Simulation summary

Task: estimate the MACE-MPA-0+D3(BJ) (machine-learned potential) result for orthorhombic GeSiO<sub>4</sub> [Pmmm, No. 47].
Answer: volume 8.7 Å³/atom

Task: estimate the MS1 result for MoCo2Ni [P4/mmm] (remark: doubtful: the average over energy may be far from the value at the Fermi level itself, and can even change the other way).
Answer: density of states within about 0.2 eV of the Fermi level 0.888 states/eV per atom

Q: What does LDA give for orthorhombic Ti<sub>3</sub>VN<sub>4</sub> [Cmmm, No. 65] (-2.25% equibiaxial strain in (001))?
A: The calculated band gap is 0.00 eV.

Q: What does MACE-MPA-0 (machine-learned potential) give for orthorhombic NiCu<sub>2</sub>Al<sub>4</sub> [Cmmm, No. 65] (lattice fixed to that of IrCu<sub>2</sub>Al<sub>4</sub>)?
A: The bulk modulus is 97 GPa.

Task: estimate the AM05 result for Au4Sn2BiSb [I-4m2].
Answer: density of states within about 0.2 eV of the Fermi level 0.409 states/eV per atom

Q: What does M11 give for monoclinic Cu<sub>2</sub>SiSe<sub>3</sub> [P2<sub>1</sub>/c, No. 14] (-1.5% equibiaxial strain in (001)) (remark: doubtful: the k-points may have missed a band edge, or a crossing of bands)?
A: The calculated band gap is 6.61 eV.

Q: What does HSE06 give for monoclinic mercury(II) cyanamide [P2<sub>1</sub>/c, No. 14] (-1.5% biaxial strain in (001), no Poisson relaxation)?
A: The calculated band gap is 3.02 eV.

Task: estimate the r2SCAN+rVV10 result for tetragonal Co<sub>8</sub>Pt [I4/mmm, No. 139].
Answer: magnetic moment 1.71 μB/atom

Task: estimate the rev-vdW-DF2 result for monoclinic Pb<sub>3</sub>Sb<sub>2</sub>O<sub>8</sub> [C2/m, No. 12].
Answer: formation energy -1.33 eV/atom

Q: What does SCAN give for rhombohedral MoCoSi<sub>4</sub> [R-3m, No. 166]?
A: The density of states within about 0.4 eV of the Fermi level is 0.345 states/eV per atom.

Q: What does rVV10 give for monoclinic C<sub>4</sub>H<sub>4</sub>N<sub>6</sub>S<sub>2</sub> [C2/c, No. 15] (under 2 GPa)?
A: The calculated band gap is 3.23 eV.

Q: What does PBEsol give for CsK2I3 [P-3m1]?
A: The bulk modulus is 11 GPa.